Simulation summary

| Crystal | Case | Method | Mean basal-plane Born effective charge of Zn (⊥ c) [e] | Mean Z*33 of Zn (3 ∥ c) [e] | Mean basal-plane Born effective charge of Ca (⊥ c) [e] | Mean Z*33 of Ca (3 ∥ c) [e] | Mean basal-plane Born effective charge of O (⊥ c) [e] | Mean Z*33 of O (3 ∥ c) [e] |
|---|---|---|---|---|---|---|---|---|
| wurtzite-structure ZnO with 25% of its cation sites occupied by Ca | film orientation (0001), -2% biaxial strain, Zn36Ca12O48 simulation cell, one quasi-random structure | r²SCAN+rVV10 | 2.02 | 2.07 | 2.27 | 2.33 | -2.08 | -2.14 |